{"formula": "tetragonal PtPd3Fe4", "sg": "I4/mmm", "case": "spins ferromagnetic", "xc": "PBEsol+SOC", "calculated band gap Eg [eV]": 0.00}
{"formula": "IrAsTe", "sg": "Pca21", "case": "-2.25% uniaxial strain along [010]", "xc": "PET-MAD-S 1.6 (machine-learned potential)", "volume [Å^3/atom]": 19.7}
{"formula": "orthorhombic CH4N2S", "sg": "P2_12_12", "case": "at 0.5 GPa", "xc": "DFT-LDA", "remark": "doubtful", "hole conductivity effective mass (directional harmonic mean) [m0]": 1.491}
{"formula": "tetragonal Ca4Ag4Bi3Sb", "sg": "I4mm", "xc": "DFT (PBEsol)", "C33 [GPa]": 80.94, "C44 [GPa]": 18.98, "Poisson's ratio from the Hill-averaged bulk and shear moduli": 0.310, "polycrystalline P-wave velocity [km s⁻¹]": 3.256, "isotropic aggregate VS [km s⁻¹]": 1.707, "Debye temperature derived from elastic moduli [K]": 192.9}
{"formula": "monoclinic BaMg2AsBi", "sg": "Cm", "case": "Cm order with 61% unlike pairs", "xc": "SCAN", "remark": "doubtful: it includes the strain energy of another functional's geometry", "relative energy vs. the Cm ordering with 50% heteroatomic pairs [meV atom⁻¹]": -10.85}
{"formula": "cubic Zr4Fe7Ge6", "sg": "Im-3m", "xc": "MACE-MPA-0 (machine-learned potential)", "G_Hill [GPa]": 77.98, "isotropic Young's modulus in the Voigt–Reuss–Hill (VRH) scheme [GPa]": 196.4, "C11 [GPa]": 229.3, "C12 [GPa]": 89.33, "C44 [GPa]": 83.81, "Poisson's ratio from the Hill-averaged bulk and shear moduli": 0.259}
{"formula": "orthorhombic Rb2TaNbO6", "sg": "Imm2", "case": "+3.38% shear strain between [010] and [100]", "xc": "TASK", "calculated smallest direct gap [eV]": 3.365}
{"formula": "monoclinic WSn3S7Te", "sg": "Pm", "xc": "rev-vdW-DF2", "ΔEf [eV per atom]": -0.39}
{"formula": "tetragonal Hf3SnO8", "sg": "P-4m2", "xc": "HSE06 hybrid DFT", "calculated smallest direct gap [eV]": 4.214}
{"formula": "C2Cl4N3P", "sg": "Cmcm", "case": "at 8 GPa", "xc": "DD-PBE0", "calculated smallest direct gap [eV]": 5.340}
{"formula": "orthorhombic Al3In2N5", "sg": "Immm", "xc": "rSCAN", "hole conductivity effective mass (directional harmonic mean) [m0]": 0.605}
{"formula": "tetragonal Ba6CaAu", "sg": "I4/mmm", "xc": "r2SCAN meta-GGA", "ΔEf [eV per atom]": -0.05}
{"formula": "CsCl-type TiRu", "case": "+1.5% uniaxial strain along [111], other dimensions held", "xc": "HSE06 hybrid DFT", "remark": "doubtful: the run may have ended in a false, metastable or unconverged electronic or spin state", "electronic DOS in a window of about ±0.2 eV centered on the Fermi energy [states/eV per atom]": 0.146}
{"formula": "orthorhombic HfZr2TiO8", "sg": "C222", "case": "-1.5% biaxial strain in the (010) plane", "xc": "DSH", "calculated band gap Eg [eV]": 6.08}
{"formula": "C24H20ClNO2Se2", "sg": "P-1", "xc": "HSE06+D3(BJ)", "remark": "doubtful", "average electron effective mass [m0]": 6.21}
{"formula": "tetragonal ScCu4As2", "sg": "P4_2/mnm", "xc": "MACE-MPA-0 (machine-learned potential)", "volume [Å^3/atom]": 14.9}
{"formula": "Cd4MgHgBe2Te8", "sg": "Imm2", "case": "+3.6% shear strain between [001] and [010]", "xc": "HSE06 hybrid DFT", "mean nearest-neighbour distance [angstrom]": 2.635, "smallest first-neighbour distance of tellurium [angstrom]": 2.468, "maximum first-shell bond length around tellurium [angstrom]": 2.884}
{"formula": "Hg7Al", "sg": "Fm-3m", "case": "on the lattice of Au7Al", "xc": "DFT-LDA", "calculated band gap Eg [eV]": 0.00}
{"formula": "tetragonal Hf5IrIn4", "sg": "P4/mmm", "xc": "MS0", "electronic DOS in a window of about ±0.2 eV centered on the Fermi energy [states/eV per atom]": 0.672}
{"formula": "tetragonal CuSn2O3", "sg": "P4mm", "xc": "rev-vdW-DF2", "ΔEf [eV per atom]": -1.13}
{"formula": "monoclinic AgZnGaS3", "sg": "Cm", "case": "-2% biaxial strain in the (001) plane", "xc": "DFT (PBEsol)", "remark": "doubtful", "hole conductivity effective mass (directional harmonic mean) [m0]": 0.962}
{"formula": "monoclinic Co2Ag3Cu2", "sg": "C2/m", "xc": "EAM (force field)", "remark": "without LO-TO splitting", "top zone-centre optical mode [cm-1]": 215}
{"formula": "monoclinic C2HgN2Se2", "sg": "P2_1/c", "case": "-1% uniaxial strain along [010]", "xc": "PET-OMAD-S+D3(BJ) (machine-learned potential)", "volume [Å^3/atom]": 19.3}
{"formula": "PdNiCuSn", "sg": "Pmmm", "xc": "DFT-LDA", "electronic DOS in a window of about ±0.2 eV centered on the Fermi energy [states/eV per atom]": 0.414, "mean Fermi velocity ⟨vF⟩ [10⁵ m/s]": 6.062}